DFT results

With r2SCAN, we obtain for Ba2ZnRuO6 [Fm-3m] a states at the Fermi level of 0.65 per eV per atom.
With r2SCAN, we obtain for Cu6GeMoS8 [P63mc] a volume of 19 Å³ per atom.
Calculations on HfZrCuSi4 [Cmcm] with r2SCAN yield a field gradient Vzz (Hf) of -2.34 ×10²¹ V/m², a field gradient's asymmetry (Hf) of 0.52, a quadrupole coupling size (Hf) of 191 MHz, a highest NQR line (Hf) of 39.7 MHz, a field gradient Vzz (Zr) of 0.73 ×10²¹ V/m² and a field gradient's asymmetry (Zr) of 0.05.
Calculations on Sr8CaCu4Re3O24 [Pm-3m] with r2SCAN+U yield a mean Bader basin volume (Sr) of 16.5 Å³, a mean Bader basin volume (Ca) of 9.9 Å³, a mean Bader basin volume (Cu) of 8.3 Å³, a mean Bader basin volume (Re) of 8.3 Å³ and a mean Bader basin volume (O) of 12.9 Å³.
Calculations on Zr3Rh [I-42m] with r2SCAN yield a resistivity times mean free path along worst axis of 27.2 ×10⁻¹⁶ Ω m² and a spin polarisation of current of 0.0 %.
With r2SCAN, we obtain for ZnNb6S8 [P-3] an interband ε2 (3 eV) of 11 and an interband ε2 (5 eV) of 10.
With r2SCAN, we obtain for K2Ca3Si3O10 [P-1] an electron density of states mass of 0.52 m_e, an effective density of conduction states at 300 K of 9.4e+18 per cm³, a distance to the next conduction band of 1.08 eV, a hole mass of 5.6 m_e, a hole density of states mass of 5.4 m_e and an effective density of valence states at 300 K of 3.1e+20 per cm³.
With r2SCAN, we obtain for Ba3GeO5 [R3m] a gap slope with pressure of 7.3 meV/GPa, a calculated gap slope with log volume of -0.54 eV, a calculated least direct gap slope with log volume of -0.54 eV and a hydrostatic bulk modulus of 73.3 GPa.